Simulation summary

Pu4SeS3 (space group Pm-3m); GGA-PBEsol; formation energy: -1.9 eV atom⁻¹
indium aluminum platinum oxide In<sub>6</sub>Al<sub>2</sub>PtO<sub>8</sub> (space group Fm-3m, No. 225); r²SCAN; average electron effective mass: 0.19 m_0
scandium silver hafnium sulfide ScAgHfS<sub>4</sub> (space group Imma, No. 74); MGGAC; average electron effective mass: 0.46 m_0
potassium rhodium fluoride KRhF<sub>6</sub>, thin (11-20)-oriented layer, about 8 Å thick, with Cl for the outermost F; GGA-PBEsol; conduction band minimum below the vacuum level: 6.5 eV
AgCu7 (space group P2/m), Au substituting for Cu (site 5 of 5), 1 in 28; GGA-PBEsol; density of states within about 0.4 eV of the Fermi energy: 0.294 states/eV per atom
Sc3NiZn2 (space group Cmmm), (010) surface, 6.9 Å film; rVV10 (remark: doubtful: it includes the strain energy of another functional's geometry); surface energy σ: 1.5 J/m2
calcium platinum germanide Ca<sub>2</sub>Pt<sub>2</sub>Ge (space group Fdd2, No. 43); HSE; calculated electronic band gap: 0.0 eV
Mg<sub>4</sub>STe<sub>3</sub> (space group Pmm2, No. 25), point defect Cl<sub>S</sub>, 1 in 4; r²SCAN; energy of substitution: 1.6 eV
(110) Heusler SnPd<sub>2</sub>Hf surface (space group Fm-3m, No. 225), 6.9 Å film; HSE (remark: doubtful: it includes the strain energy of another functional's geometry); surface energy σ: 1.5 J/m2
titanium indium nitride Ti<sub>6</sub>In<sub>2</sub>N (space group P4/mmm, No. 123); GGA-PBEsol; formation energy: -0.6 eV atom⁻¹
(111) palladium surface (space group Fm-3m, No. 225), 4.5 Å film; MACE-MPA-0 (machine-learned potential); surface energy σ: 1.3 J/m2 [experimental value: Pd (fcc, Fm-3m): mean surface energy 2.1 J/m²]
Mg-Pd compound Mg<sub>3</sub>Pd (space group P6<sub>3</sub>/mmc, No. 194); r²SCAN; density of states within about 0.2 eV of the Fermi energy: 0.432 states/eV per atom
Fe-Co-Ni compound FeCo<sub>2</sub>Ni<sub>2</sub> (space group I4mm, No. 107); HSE; calculated electronic band gap: 0.0 eV
Fe-Rh-Pd compound FeRhPd (space group P4/nmm, No. 129), (110)-oriented surface, 7.6 Å film; HSE12; calculated electronic band gap: 0.0 eV
HfZrAg (space group I4mm), Ti substituting for Zr, 1 in 9; HSE; density of states within about 0.4 eV of the Fermi energy: 0.373 states/eV per atom
barium strontium iron oxide Ba<sub>2</sub>SrFe<sub>3</sub>O<sub>9</sub> (space group P-3m1, No. 164); r²SCAN; density of states within about 0.4 eV of the Fermi energy: 0.158 states/eV per atom; degree of spin polarisation around E<sub>F</sub>: 31.41 %; largest local magnetic moment (spin contribution): 3.406 μ_B; BaFeO<sub>3</sub>–SrFeO<sub>3</sub> mixing energy (Pm-3m endmembers as reference): 6.124 meV atom⁻¹